compound	system	functional	remark	result
antiparallel bilayer of PtSe2 with its upper layer shifted 5/12 of the cell's long diagonal from AbC CbA stacking	at -2% biaxial strain, sites lettered from the bottom, anions in capitals, AbC AcB is at 1/3	r2SCAN+rVV10	not checked against measurements	energy relative to AbC AcB stacking 12.34 meV per unit cell; interlayer spacing between the facing atomic planes 3.136 Å; electrostatic potential step (vacuum above minus below) 46.3 mV
vdW heterojunction of 1L SnSe2 on 1L ZrSe2 with antiparallel AbC-BaC stacking order	registry given bottom first, anions in caps, strained to a shared lattice constant a	DFT (LDA)	not checked against measurements	energy relative to AbC AcB stacking 24.35 meV per unit cell; interlayer spacing between the facing atomic planes 2.947 Å; electrostatic potential step (vacuum above minus below) -62.8 mV; interlayer shear mode of rigid layers 11.3 cm-1; interlayer breathing mode of rigid layers 31.0 cm-1